{"compound": "gas-phase dissociation AlCpCl2 → AlCl2 + Cp", "method": "r2SCAN-D4//ωB97X-D3(BJ)", "remark": "not checked against measurements", "bond dissociation energy at 0 K [eV]": 3.24}
{"compound": "gas-phase diatomic SnH dissociating to Sn + H", "method": "r2SCAN-D4//ωB97X-D3(BJ)", "remark": "not checked against measurements; an atom's spin-orbit lowering may be too small", "bond dissociation energy at 0 K [eV]": 2.53}